Computed values

According to harmonic transition-state theory on RPBE//rev-vdW-DF2, the step MoOCl₄* + B* → MoOCl₃* + BCl* on Mo(110) with a preadsorbed B coverage of 23.2 nm⁻² (A = 1.12 nm²) (remark: an adsorbed state may be short-lived; the barrier may be too high, as the path starts above the reactants' lowest state; DFT didn't follow the whole path) has a lg(k_f/s⁻¹) at 200 °C, site-normalised, unit coverages of -4.4, a lg(k_f/s⁻¹) at 300 °C, site-normalised, unit coverages of -1.6 and a lg(k_f/s⁻¹) at 400 °C, site-normalised, unit coverages of 0.3.

According to harmonic transition-state theory on r2SCAN+rVV10//rev-vdW-DF2, breakdown of Ru(C₂H₄)Cl(CO)₃ already adsorbed on ruthenium (0001) into RuCl(CO)₃* and C₂H₄* (remark: the same calculation in rev-vdW-DF2 missed its lab check on barriers; a ligand is bound by another atom than usual; only an estimate, as no saddle converged) has a log10 of the forward rate coefficient in s⁻¹ at 200 °C of 4.5, a log10 of the forward rate coefficient in s⁻¹ at 300 °C of 6.2 and a log10 of the forward rate coefficient in s⁻¹ at 400 °C of 7.5.